DFT results

intermetallic Ca₂Sn (#225), lattice fixed to that of Ca₂Ge / DFT-r2SCAN (remark: without LO-TO splitting) / highest zone-center phonon frequency 211 cm⁻¹
magnesium nickel antimonide (MgNiSb) (#216), lattice fixed to that of InNiSb / DFT-r2SCAN / mean distance to the nearest neighbour 2.692 Å / mean distance from the Mg site to its 4 nearest neighbours 2.692 Å
MgCd3Zn2Se6 (P3m1), +2.4% biaxial strain in the (11-20) plane / DD-r2SCANH / theoretical band gap 2.0 eV
Y₂NBi (#129), biaxial ε_∥ = -2%, (110) plane / PET-OMAD-S (machine-learned potential) (remark: without LO-TO splitting) / highest zone-center phonon frequency 516 cm⁻¹
barium lanthanum tin oxide (BaLa₂SnO₆) (#146) / DFT-PBEsol / formation energy -2.8 eV per atom
hexagonal perovskite BaNiO₃ / DFT-HSE06 / theoretical band gap 3.3 eV
intermetallic Nb₂Re₃ (#12) / rSCAN (remark: doubtful: it includes the strain energy of another functional's geometry) / formation energy -0.1 eV per atom
ordered Sc₀.₄In₀.₂Al₀.₄N (#12) / DFT-r2SCAN / lowest optical phonon at the zone centre (negative if imaginary) 132.8 cm⁻¹ / mean electronic relative permittivity 7.040 / long-wavelength refractive index (mean over directions) 2.653